Computed values

r2SCAN meta-GGA gives Bi3AsTe3 (0 1 0) (P2_1/m) (film 10.8 angstroms in thickness) (remark: doubtful: it includes the strain energy of another functional's geometry) an E_surf of 0.39 J m⁻².